DFT results

When ZrS2 (P-3m1) is measured, the cohesive energy is 5.98 eV per atom (heats of formation). Within diffusion Monte Carlo on cohesion (with LDA's fixed nodes), 1T-zirconium disulfide is found to have a DMC cohesive energy of 5.74 eV atom⁻¹.
PbSn(BO3)2 (R-3) was studied in diffusion Monte Carlo on cohesion (with LDA's fixed nodes), where its DMC cohesive energy equals 5.78 eV atom⁻¹.
Within diffusion Monte Carlo on cohesion (with LDA's fixed nodes), B4As3S4 (P-3) is found to have a DMC cohesive energy of 4.38 eV atom⁻¹.
tetragonal barium peroxide (I4/mmm) was studied in diffusion Monte Carlo on cohesion (with LDA's fixed nodes), where its DMC cohesive energy equals 4.51 eV atom⁻¹.
As measured, In2O3 (Ia-3) has a cohesive energy of 4.46 eV per atom (heats of formation). Within diffusion Monte Carlo on cohesion (with LDA's fixed nodes), corundum-type In2O3 (R-3c) is found to have a DMC cohesive energy of 4.57 eV atom⁻¹.